Computed values

DFT (r2SCAN) predicts that Ga2Sb2Se3Te3 in P2/m (remark: doubtful: it includes the strain energy of another functional's geometry) has a formation energy of -0.2 eV per atom.